Formula, Case, Method, Result
[Hf(C₂H₅O₂)(OH)₅]2− in water, "octahedral, singlet, ligand bound by 1 alcohol O, protonated at alcohol O; ligand, in any protonation state: ethylene glycol", B3LYP-D4/C-PCM with no outer waters, O-H bond length of the most positive H 0.966 Å; zero-point energy 351.7 kJ/mol; coordination number of Hf 6
[Ga(C₃H₄N₂)₂(OH)(H₂O)₃]2+ in water, "octahedral, singlet, ligand bound by 2 ring N, protonated at ring N ×2; ligand, in any protonation state: imidazole", B3LYP-D4/C-PCM with no outer waters, O-H bond length of the most positive H 0.973 Å; zero-point energy 618.8 kJ/mol; coordination number of Ga 6
aqueous [Hf(C9H6NO)(OH)5]²⁻, "pentagonal bipyramidal, singlet, ligand bound by 1 phenolic O and 1 ring N; ligand, in any protonation state: 8-hydroxyquinolinate", B3LYP-D4/C-PCM with no outer waters, O-H bond length of the most positive H 0.967 Å; zero-point energy 504.0 kJ/mol; coordination number of Hf 7
[Fe(C₂O₄)₂(H₂O)₂]2− in water, "octahedral, quintet, ligand bound by 4 carboxyl O; ligand, in any protonation state: oxalate", B3LYP-D4/C-PCM with no outer waters, O-H bond length of the most positive H 0.970 Å; zero-point energy 260.4 kJ/mol; coordination number of Fe 6
aqueous [MoO(C₆H₄O₂)(OH)(H₂O)] complex, "distorted trigonal bipyramidal, doublet, ligand bound by 2 phenolic O; ligand, in any protonation state: catecholate", B3LYP-D4/C-PCM with no outer waters, O-H bond length of the most positive H 0.974 Å; zero-point energy 337.0 kJ/mol; coordination number of Mo 5
aqueous [Y(C₆H₆O₇)(H₂O)₅]⁺ ion, "square antiprismatic, singlet, ligand bound by 1 alcohol OH and 2 carboxyl O, protonated at carboxyl O and coordinated alcohol O; ligand, in any protonation state: citrate", B3LYP-D4/C-PCM with no outer waters, O-H bond length of the most positive H 0.971 Å; zero-point energy 656.7 kJ/mol; coordination number of Y 8
aqueous [Sr(C₆H₆O₇)(H₂O)₆] complex, "dodecahedral, singlet, ligand bound by 2 carboxyl O, protonated at alcohol O and carboxyl O; ligand, in any protonation state: citrate", B3LYP-D4/C-PCM with no outer waters, O-H bond length of the most positive H 0.969 Å; zero-point energy 706.8 kJ/mol; coordination number of Sr 8
aqueous [V(C5H7O2)(H2O)4]²⁺, "octahedral, triplet, ligand bound by 2 carbonyl O; ligand, in any protonation state: acetylacetonate", B3LYP-D4/C-PCM with no outer waters, O-H bond length of the most positive H 0.972 Å; zero-point energy 555.3 kJ/mol; coordination number of V 6
[Ru(C₆H₄O₂)₂(OH)(H₂O)]2− in water, "octahedral, doublet, ligand bound by 4 phenolic O; ligand, in any protonation state: catecholate", B3LYP-D4/C-PCM with no outer waters, O-H bond length of the most positive H 0.972 Å; zero-point energy 553.5 kJ/mol; coordination number of Ru 6
[Y(C₆H₅O₂)(H₂O)₆]2+ in water, "dodecahedral, singlet, ligand bound by 1 phenolic O and 1 phenolic OH, protonated at coordinated phenolic O; ligand, in any protonation state: catecholate", B3LYP-D4/C-PCM with no outer waters, O-H bond length of the most positive H 0.970 Å; zero-point energy 636.7 kJ/mol; coordination number of Y 8
[Hf(C₂H₂O₃)(OH)₄]2− in water, "distorted octahedral, singlet, ligand bound by 1 alcohol O and 1 carboxyl O; ligand, in any protonation state: glycolate", B3LYP-D4/C-PCM with no outer waters, O-H bond length of the most positive H 0.967 Å; zero-point energy 240.1 kJ/mol; coordination number of Hf 6
aqueous [Cu(C₅H₈NO₂)(H₂O)₄]⁺ ion, "octahedral, doublet, ligand bound by 1 amine N and 1 carboxyl O; ligand, in any protonation state: L-prolinate", B3LYP-D4/C-PCM with no outer waters, O-H bond length of the most positive H 0.972 Å; zero-point energy 608.2 kJ/mol; coordination number of Cu 6
aqueous-phase [Sr(C₂H₅O₇P₂)(H₂O)₇]−, "dodecahedral, singlet, ligand bound by 1 phosphoryl O, protonated at alcohol O and phosphoryl O; ligand, in any protonation state: 1-hydroxyethane-1,1-diphosphonate", B3LYP-D4/C-PCM with no outer waters, O-H bond length of the most positive H 0.970 Å; zero-point energy 694.9 kJ/mol; coordination number of Sr 8
aqueous-phase [Sn(H₃SiO₄)(OH)₄(H₂O)]−, "octahedral, singlet, ligand bound by 1 O, protonated at O ×3; ligand, in any protonation state: silicate", B3LYP-D4/C-PCM with no outer waters, O-H bond length of the most positive H 0.972 Å; zero-point energy 326.8 kJ/mol; coordination number of Sn 6
aqueous [Sc(C₂H₄NO₂)(OH)(H₂O)₄]⁺ ion, "pentagonal bipyramidal, singlet, ligand bound by 1 amine N and 1 carboxyl O; ligand, in any protonation state: glycinate", B3LYP-D4/C-PCM with no outer waters, O-H bond length of the most positive H 0.971 Å; zero-point energy 469.9 kJ/mol; coordination number of Sc 7
aqueous [Ge(C6H5O)(OH)4]⁻, "trigonal bipyramidal, singlet, ligand bound by 1 phenolic O; ligand, in any protonation state: phenolate", B3LYP-D4/C-PCM with no outer waters, O-H bond length of the most positive H 0.970 Å; zero-point energy 390.0 kJ/mol; coordination number of Ge 5